First-principles data

Compound  Space group  Case  Method  Remark  Result
Y5Cu4Bi3  No. 164  -  DFT (r2SCAN)  -  volume 24.8 Å³/atom
K2Zn3O4  No. 15  -  an optimally tuned hybrid (PBE-based)  -  tuned share of exact exchange at short range 26.3 %; spread of the Wannier function that it's tuned on 1.07 Å²
Sc2TeSe  No. 227  -  DFT (r2SCAN)  -  magnetic moment 0.00 μB/atom
Cd2O(O2)  No. 166  -  DFT (r2SCAN)  -  density 6.95 g/cm³; energy above competing phases 152 meV/atom; cohesive energy 2.99 eV/atom
BaIr2P4  No. 139  -  DFT (r2SCAN)  -  bulk modulus 130 GPa
LaAlF6  No. 166  -  HSEsol  -  calculated least direct gap 8.94 eV; density 5.18 g/cm³; energy above competing phases 48 meV/atom
La3Bi5O8I4Br4  Cmm2  -  DFT (r2SCAN)  -  electronic permittivity by r2SCAN 5.44
Zr16C8Te7I  No. 187  -  DFT (r2SCAN)  -  volume 18.3 Å³/atom
CsHf6O11N  No. 15  -  DFT (r2SCAN)  -  shear modulus 23 GPa; Young's modulus 58 GPa
Mg12Be12Al3Si22P47  P1  -  LAK  -  formation energy -0.42 eV/atom
GaB4As5  No. 82  -  r2SCAN+rVV10  -  shear modulus 108 GPa; Young's modulus 251 GPa
Rb5Gd2Sc3O10  No. 63  -  r2SCAN+U ΔSCF, scaled to measurement  -  estimated energy of Ce³⁺'s lowest 4f-5d absorption 2.13 eV
W9PoO28(O2)  No. 2  -  r2SCAN+U  -  energy of a vacancy of O in a face 3.99 eV
Rb2BaAu4  No. 71  (001) surface plane  RPBE  relaxed again to a c axis 7% longer than its try's  adsorption energy of H by RPBE -0.01 eV; adsorption energy of O by RPBE 1.15 eV; adsorption energy of H less that of O by RPBE -1.16 eV
cubic Rb2Se  -  As_Se defect  r2SCAN, against HSE06's band edges  -  defect's donor level, below the conduction-band bottom 2.15 eV; defect's acceptor level, above the valence-band top 2.06 eV; defect's deepest level, from the nearer band edge 0.61 eV
Sc2Hf8Sn2N9  No. 166  -  DFT (r2SCAN)  -  volume 13.2 Å³/atom
Sn3VMo3SbO16  Pm  -  DFT (r2SCAN)  -  bulk modulus 20 GPa
TiSn2O4  P42/mbc  -  the study of doping limits (r2SCAN, against HSE06's band edges)  -  n-type doping limit below the conduction-band bottom 0.30 eV
Ba7Ca16BeBr48  No. 157  -  r2SCAN0  -  calculated band gap 6.37 eV
NiInO3  No. 146  -  DFT (r2SCAN)  -  volume 10.8 Å³/atom
CaGeN2  No. 156  -  hybrid DFT (HSE06)  -  calculated band gap 1.05 eV
Sc6Co16Si7  No. 225  -  DFT (r2SCAN)  -  magnetic moment 0.00 μB/atom
Zr27CuC26  No. 225  no spin  DFT (r2SCAN)  -  formation energy -0.94 eV/atom
W3Ni2N  No. 213  (310) surface plane, no spin  DFT (r2SCAN)  -  surface energy 2.77 J/m2